Simulation summary

Formula & Symmetry & System & Theory & Remark & Top optical phonon [cm-1] \\
\hline
ClH$_6$IO$_2$ & R3m & - & HSE06+D3 & without LO-TO splitting & 3097 \\
Ge$_2$Sc & Cmcm & +3.6% [001] uniaxial strain, lateral dimensions fixed & DFT (PBEsol) & without LO-TO splitting & 260 \\
BaSrPtI & P21/m & - & MACE-MPA-0 (machine-learned potential) & without LO-TO splitting & 112 \\
CuMg$_2$Pd & P4/mmm & - & r2SCAN meta-GGA & without LO-TO splitting & 292 \\
La$_2$Rh & R-3m & (0001) biaxial strain, ε = -0.8% & HSE06 hybrid DFT & without LO-TO splitting & 130 \\
I$_4$KLi$_2$Na & I-42m & - & DFT (PBEsol) & without LO-TO splitting & 274 \\
Al$_2$BN$_3$ & Cc & - & DFT (PBEsol) & without LO-TO splitting & 848 \\
InSn & P4/mmm & -2% uniaxial deformation along [100] & DFT-LDA & doubtful: the k-mesh, or the interpolation on it, may be too coarse; without LO-TO splitting & 94 \\